{"formula": "Na3Mg2Mo3O8", "sg": "I213", "xc": "r2SCAN+U", "ΔHf [eV atom⁻¹]": -2.13}
{"formula": "Cr3MgRb3CsCl12", "sg": "R-3, No. 148", "xc": "r2SCAN+rVV10", "ΔHf [eV atom⁻¹]": -1.97}
{"formula": "Li2WTcO6", "sg": "R3", "xc": "r2SCAN+U", "ΔHf [eV atom⁻¹]": -2.15}
{"formula": "TiZr2O6", "sg": "P-62m, No. 189", "xc": "DFT (r2SCAN)", "ΔHf [eV atom⁻¹]": -3.39}